According to DFT-LDA, rhombohedral Al2 Bi1 P1 (No. 160) has a cell volume per atom of 25.2 Å³ per atom.